[LDA] high quartz (silicon dioxide) (remark: doubtful): hole mass (harmonic mean over directions) = 2.933 m_e
[PBE] V₂BiGdO₈ (space group #119): hole mass (harmonic mean over directions) = 1.354 m_e, largest spin moment on one atom = 6.837 μB
[PBEsol+U] KLaTi2O6 (space group Amm2), +3.38% shear strain between [100] and [001]: hole mass (harmonic mean over directions) = 1.253 m_e
[rSCAN] Sn₂HfBa₃O₉ (space group #123), +1% strain applied along the [110] axis: hole mass (harmonic mean over directions) = 1.830 m_e